Compound & Case & Theory & Remark & Core-level Ga 2p binding-energy shift (relative to its element's mean in the defect-free film) [eV] \\
\hline
amorphous InGaO_x (In/Ga = 2/1) & Ga atom (with a share of the trapped electrons; neighbours O at 1.83, 1.86 and 1.91 Å; nearest metal In at 2.64 Å; 3.37 Å from the defect) at interstitial H (charge -1; as a hydroxyl; nearest metals In at 2.6 Å, In at 2.8 Å, In at 2.8 Å, In at 2.8 Å and Ga at 2.8 Å) & HSE06 ΔSCF on r2SCAN geometries & not checked against measurements; a learned potential made the glass; metals trap two of the electrons, and in HSE06 such forms are almost never as stable as charge +1; includes a lasting rearrangement of the glass; without the cell's charged background, about 0.2 eV higher per unit of positive charge & -0.18 \\
amorphous GaZnO_x (Ga/Zn = 2/1) & Ga atom (neighbours O at 1.81, 1.81, 1.82 and 2.00 Å; nearest metal Ga at 2.76 Å; 2.07 Å from the defect) at an O vacancy (charge +2; the missing O was bonded to 2 Ga and 1 Zn; nearest metals Ga at 2.1 Å, Zn at 2.1 Å, Ga at 2.5 Å, Zn at 2.8 Å and Ga at 3.1 Å) & r2SCAN ΔSCF & not checked against measurements; a learned potential made the glass; includes a lasting rearrangement of the glass; without the cell's charged background, about 0.2 eV higher per unit of positive charge & 0.41 \\